[r2SCAN] Co2Zr3Si4 (C2/m), Mo substituting for Zr (13-fold site), 1 in 9: lattice constant a = 9.949 Å, lattice constant b = 3.833 Å, lattice constant c = 7.463 Å, mean distance from the doped site to its 13 nearest neighbours = 2.828 Å, change in volume per atom = -1.865 %
[HSE06] LaSnO (P4/nmm): bulk modulus = 66 GPa
[HSE06] Ta3Mo (C2/m), (100)-oriented surface, 13.8 Å film: work function = 4.83 eV
[r²SCAN+D3(BJ)] ScTeI (P3m1), Te_{I}⁰, 27-atom cell, from the pure elements: formation energy = 1.67 eV
[LDA] KBaSb (F-43m), Si_{Sb}, 1 in 8 (remark: doubtful: it includes the strain energy of another functional's geometry): substitution energy = 2.74 eV
[PBEsol] Nb2VW (P4/mmm), Fe_{V}, 1 in 8 (remark: not the ground state; doubtful): density of states within about 0.4 eV of the Fermi level = 1.093 states/eV per atom
[HISS] MgS2O7 (P-1), Te substituting for S (4-fold site), 1 in 8: calculated widest gap near the Fermi level = 6.449 eV, calculated gap between filled and empty levels = 6.449 eV
[PET-OMat-S (machine-learned potential)] RuCo4Si5 (P4/mmm), Cu_{Co} (next to 5 Co, 1 Ru and 8 Si), 1 in 16: substitution energy = 1.63 eV
[HSE12s] ordered AgCl0.5Br0.5 (I-42d): calculated band gap = 2.82 eV
[PET-OMat-S (machine-learned potential)] InGa4Al (C2/m) (remark: without LO-TO splitting): highest zone-center phonon = 224 cm⁻¹
[HSE06] Ga5NPAs3 (Imm2), S_{N}, 1 in 5 (remark: doubtful: it includes the strain energy of another functional's geometry): substitution energy = -2.24 eV
[HSE06] CuSnSbSe3 (P21/m), (010) surface, 8.0 Å film: electron affinity = 4.30 eV